1. Al2CrMoO6 in R3: hybrid DFT (HSE06) magnetic moment 0.00 Bohr magnetons per atom